Calculated properties

With PET-OMat-S+D3(BJ) (machine-learned potential), we obtain for neutral Br_i in trigonal La2GeBr2 (P-3m1, trigonal) (vs. pure elements, 35 atoms/cell) a formation energy of -1.00 eV. With DFT (PBEsol), we obtain for neutral Vac_C (site 2 of 3) in trigonal V2Ta4C3 (P3m1, trigonal) (vs. pure elements, 36 atoms/cell) a formation energy of 3.13 eV. With HSE06 hybrid DFT, we obtain for neutral V_Pb in orthorhombic Pb2InI5 (Fmmm, orthorhombic) (vs. pure elements, 32 atoms/cell) (remark: doubtful: it includes the strain energy of another functional's geometry) a formation energy of 3.22 eV. Calculations on neutral V_Si (site 3 of 6) in orthorhombic ordered Sn0.125Ge0.125Si0.75 (Pmm2, orthorhombic) (vs. pure elements, 32 atoms/cell) with r2SCAN meta-GGA yield a formation energy of 2.06 eV. Calculations on neutral Ru_Co (next to 8 Al, 4 Co and 2 Ru) in orthorhombic Al2CoRu (Pmm2, orthorhombic) (vs. pure elements, 24 atoms/cell) with DFT (PBEsol) yield a formation energy of -0.04 eV. Calculations on neutral Sc_Zn in tetragonal ordered Mg0.5Zn0.5Sc (P4/mmm, tetragonal) (vs. pure elements, 32 atoms/cell) with DFT-LDA (remark: doubtful: it includes the strain energy of another functional's geometry) yield a formation energy of 1.21 eV. With r2SCAN meta-GGA, we obtain for neutral Al_Ga (next to 1 As and 3 P) in rhombohedral ordered Ga0.375Al0.625P0.5As0.5 (R3m, rhombohedral) (vs. pure elements, 48 atoms/cell) a formation energy of -0.44 eV. Calculations on a neutral Si vacancy (site 7 of 9) in Sn6GeSi9 (Cm) (48-atom cell, from the pure elements) with optPBE-vdW (remark: doubtful: it includes the strain energy of another functional's geometry) yield a formation energy of -0.81 eV. With MACE-MPA-0 (machine-learned potential), we obtain for a neutral Rh interstitial in KNiRhCl6 (P312) (27-atom cell, from the pure elements) a formation energy of 1.87 eV. With vdW-DF3-opt2, we obtain for neutral V_Te (next to 2 Cd and 2 Zn) in orthorhombic ordered Cd0.25Zn0.75Te (Pmm2, orthorhombic) (vs. pure elements, 32 atoms/cell) (remark: doubtful: it includes the strain energy of another functional's geometry) a formation energy of 2.08 eV. Calculations on neutral S_Pb (site 1 of 4) in monoclinic Sn3Pb4S5Se2 (Cm, monoclinic) (vs. pure elements, 42 atoms/cell) with GAM (remark: doubtful: it includes the strain energy of another functional's geometry) yield a formation energy of 2.00 eV. With DFT (PBEsol), we obtain for neutral As_Sn (site 3 of 3) in tetragonal Sn4Au3Ba2As (P-4m2, tetragonal) (vs. pure elements, 30 atoms/cell) a formation energy of 0.31 eV.